Simulation summary

[r²SCAN] Cs₂Ba₄Sc₂₀Hf₂Ge₆N₁₇ (I4/mmm): work function of the most stable termination of the lowest-energy surface = 0.94 eV
[r²SCAN] Mg₃HfTi₅O₃N₆ (C2/m): work function of the most stable termination of the lowest-energy surface = 1.43 eV